## WSnS2Te2 [Cm]
rev-vdW-DF2 results
density of states within about 0.4 eV of the Fermi level: 0.356 states/eV per atom

## In2GaAl2N5 [R3m]
DFT-r2SCAN results
electron effective mass: 0.16 electron masses